First-principles data

1. HCOOH on bare low-quartz SiO₂(0001) with siloxane bridges, intact molecule, surface coverage 0.70 nm^-2: HSE06-D3//r2SCAN+rVV10 (remark: not checked against measurements) adsorption energy E_ads (negative = exothermic) -0.33 eV
2. 1,3-dimethylimidazol-2-ylidene adsorbed on amorphous Al2O3 with 7.2 OH per nm², intact molecule, surface coverage 0.90 nm^-2: r2SCAN+rVV10 (remark: not checked against measurements; one small patch, and a learned potential made the glass; the surface is metastable, as it has a lower form) adsorption energy E_ads (negative = exothermic) -1.90 eV
3. SiCl2 adsorbed on Si(100)-(2×1), with one OH and one H on each dimer, and every OH on the same side of the row, coverage 0.85 per nm², intact: rev-vdW-DF2//r2SCAN+rVV10 (remark: not checked against measurements; at best metastable, as a reacted form is lower in r2SCAN+rVV10) adsorption energy E_ads (negative = exothermic) -1.11 eV
4. benzotriazole adsorbed on amorphous HfO2 with 6.7 OH per nm², intact molecule, surface coverage 0.84 nm^-2: HSE06-D3//r2SCAN+rVV10 (remark: not checked against measurements; one small patch, and a learned potential made the glass) adsorption energy E_ads (negative = exothermic) -1.65 eV